- Ra2ZrSe4 (#139), gap: HSE06, wavelength: 589, thickness: 500: r2SCAN+rVV10 with independent particles and HSE06's gap, where absorption reaches 1 per μm (remark: by direct transitions alone, 0.16 eV above the indirect gap) photon energy at which absorption reaches 1 per μm 1.21 eV
- Cu6W5S10I6 (#1), gap: HSE06, wavelength: 589, thickness: 500: r2SCAN+rVV10 with independent particles and HSE06's gap, where absorption reaches 1 per μm (remark: by direct transitions alone, 0.90 eV above the indirect gap) photon energy at which absorption reaches 1 per μm 2.46 eV
- SbTeI (antimony telluride iodide) (#156): r2SCAN+rVV10 with independent particles and HSE06's gap, where absorption reaches 1 per μm photon energy at which absorption reaches 1 per μm 1.26 eV
- KGa3 (I-4m2), gap: HSE06, wavelength: 1550, thickness: 500: r2SCAN with independent particles and HSE06's gap, where absorption reaches 1 per μm (remark: by direct transitions alone, 0.10 eV above the indirect gap) photon energy at which absorption reaches 1 per μm 0.68 eV
- Sr2Sb2O2S3 (C2/m): r2SCAN+rVV10 with independent particles and HSE06's gap, where absorption reaches 1 per μm (remark: by direct transitions alone, 0.15 eV above the indirect gap) photon energy at which absorption reaches 1 per μm 1.77 eV
- BaHgS2 (#166): r2SCAN+rVV10 with independent particles and HSE06's gap, where absorption reaches 1 per μm (remark: by direct transitions alone, 0.65 eV above the indirect gap) photon energy at which absorption reaches 1 per μm 3.99 eV
- Rb4Au3H (Im-3m): r2SCAN+rVV10 with independent particles and r2SCAN+rVV10's gap, where absorption reaches 1 per μm photon energy at which absorption reaches 1 per μm 1.73 eV
- LiAlCl4 (I-4), gap: HSE06, wavelength: 589, thickness: 500: r2SCAN+rVV10 with independent particles and HSE06's gap, where absorption reaches 1 per μm (remark: by direct transitions alone, 0.22 eV above the indirect gap) photon energy at which absorption reaches 1 per μm 7.33 eV